Simulation summary

1. trigonal Pa<sub>2</sub>MgO<sub>6</sub> (space group P-31m): r2SCAN meta-GGA ρ 7.56 g cm⁻³, energy relative to competing phases 263 meV atom⁻¹, cohesive energy (E<sub>coh</sub>) 6.87 eV per atom
2. alpha-VBiPbO<sub>5</sub>: r2SCAN meta-GGA ρ 7.12 g cm⁻³, energy relative to competing phases -4 meV atom⁻¹, cohesive energy (E<sub>coh</sub>) 4.94 eV per atom
3. rhombohedral Cu<sub>3</sub>IrMgCa (space group R3m): r2SCAN meta-GGA ρ 7.93 g cm⁻³, energy relative to competing phases 3 meV atom⁻¹, cohesive energy (E<sub>coh</sub>) 4.01 eV per atom, density of states at the Fermi level 0.36 per eV per atom
4. orthorhombic SnAl<sub>4</sub>InRh<sub>6</sub> (space group Immm): r2SCAN meta-GGA ρ 9.13 g cm⁻³, energy relative to competing phases 34 meV atom⁻¹, cohesive energy (E<sub>coh</sub>) 5.30 eV per atom, density of states at the Fermi level 0.25 per eV per atom